| compound | space group | system | method | remark | magnetic moment [μB per atom] |
|---|---|---|---|---|---|
| CrTeBr | C2/m | - | DFT-LDA | - | 1.00 |
| Fe3PtO | Pm-3m | spins parallel | PBEsol+SOC | - | 1.56 |
| Hf3VCo4 | P4/mmm | -1% biaxial strain in the (001) plane | HISS | - | 0.63 |
| Fe3Co2Sn3 | R3m | at 3 GPa | r²SCAN | - | 0.92 |
| barium titanium gallium oxide (BaTi2GaO6) | Cm, #8 | - | MS-PBEl | - | 0.10 |
| Rh2NiCu5 | C2/m | - | v2-sregTM | - | 0.11 |
| intermetallic Co2Ag3Ni3 | Amm2, #38 | - | HSE03 | - | 0.79 |
| AsHfNiSi | P4/nmm, #129 | - | SOGGA | - | 0.04 |
| BiINdO4Sb | I4/mmm, #139 | - | v2-sregTM | - | 0.38 |
| intermetallic Pt2RhCo4Ni | P4/mmm, #123 | - | GGA-PBEsol | - | 1.15 |
| nickel germanide (Ni7Ge) | Fm-3m, #225 | - | WC | - | 0.32 |
| As2Fe2O7 | P21/c, #14 | on the lattice of Fe2P2O7 | GGA-PBEsol | - | 0.73 |
| lead vanadium oxide (PbVO3) | P21/m, #11 | spins alternating (010) planes | PBEsol+SOC | - | 0.00 |
| intermetallic MnAg3 | I4/mmm, #139 | - | HSE | not the ground state | 1.16 |
| zinc copper aluminum oxide (ZnCuAl4O8) | F-43m, #216 | at 2 GPa | r²SCAN | - | 0.07 |
| L10 MnPt | - | +1% biaxial strain in the (100) plane | AM05 | - | 0.00 |